First-principles data

[GGA-PBEsol] ordered Cd₀.₅Hg₀.₅Se₀.₅Te₀.₅ (R3m), (11-20) surface plane, 4.5-Å-thick slab: ionization potential = 5.3 eV
[r²SCAN+rVV10] Al1 Co1 Fe1 (P3m1): density of states within about 0.4 eV of the Fermi level = 0.670 states/eV per atom, spin polarisation near the Fermi level = -40.34 %, largest spin moment on one atom = 2.818 μB
[GGA-PBEsol] Pd1 Ti1 (P4/mmm): formation energy = -0.6 eV/atom
[SevenNet-l3i5+D3(BJ) (machine-learned potential)] Ca4 O5 Zn1 (I4): shear modulus (Hill average) = 64.03 GPa, Young's modulus (Hill average) = 161.1 GPa, elastic constant C11 = 206.9 GPa, elastic constant C12 = 83.75 GPa, elastic constant C13 = 59.87 GPa, elastic constant C33 = 183.1 GPa
[r²SCAN] Ag1 Al1 Ga2 La1 (I-4m2), (100) surface plane, 8.5-Å-thick slab: work function = 3.8 eV
[HSE12] As2 Sr4 Te1 (Fd-3m): elastic constant C44 = 11.93 GPa, Poisson's ratio (Hill average) = 0.379
[r²SCAN+rVV10] Pt2NiAg (R-3m): density of states within about 0.2 eV of the Fermi level = 0.647 states/eV per atom, mean Fermi velocity = 5.458 10⁵ m/s, spin polarisation near the Fermi level = -44.97 %, largest spin moment on one atom = 1.111 μB
[r²SCAN] chromium arsenate (Pnma), Mg substituting for Cr, 1-in-8 replacement: lattice constant a = 8.966 Å, lattice constant b = 6.280 Å, lattice constant c = 4.791 Å, mean distance from the doped site to its 6 nearest neighbours = 2.070 Å, change in volume per atom = 0.316 %
[r²SCAN] Fe1 Ni3 (Cm), neutral Ni vacancy defect (site 2 of 4), 32 atoms/cell: mean outward shift of the defect site's first shell of neighbours = -0.023 Å, largest shift of a host atom = 0.080 Å
[mTASK] ordered HfS₀.₅Se₁.₅ (Pmn2₁), free-standing 2D crystal, 3-layer slab (remark: doubtful): ionization potential = 5.9 eV
[HSE] La4AuAg2Ga (R-3m), (10-10) surface, 7.6 Å film: work function = 2.9 eV
[MACE-MPA-0 (machine-learned potential)] Ge1 Mg1 O8 Zn5 (Immm): formation energy = -1.7 eV/atom